Calculated properties

At the DFT-PBEsol level, substitutional Ag on the Cd site (Ag_Cd) in tetragonal CdGa2GeN4 in I-4 (doped at 1 in 4, biaxially strained by +1.5% in the (001) plane) (remark: doubtful) shows a total spin magnetic moment of the cell of 0.333 Bohr magnetons and a max. atomic spin moment m_s of 0.077 Bohr magnetons.